Task: estimate the r2SCAN+rVV10 result for the (110) surface of NaCaSb (space group F-43m).
Answer: semilocal ionisation energy 4.32 eV and semilocal electron affinity 2.44 eV

Task: estimate the r2SCAN+rVV10 result for the (001) surface of CdP2 (space group P41212).
Answer: semilocal ionisation energy 4.82 eV and semilocal electron affinity 3.21 eV

Task: estimate the r2SCAN+rVV10 result for the (0 0 1) surface of BiVWO$_{7}$ (space group P2$_{1}$).
Answer: semilocal ionisation energy 8.94 eV and semilocal electron affinity 7.21 eV

Task: estimate the r2SCAN+rVV10 result for the (0 1 0) surface of ZnReO$_{3}$F$_{3}$ (space group Pmn2$_{1}$).
Answer: semilocal ionisation energy 8.96 eV and semilocal electron affinity 5.40 eV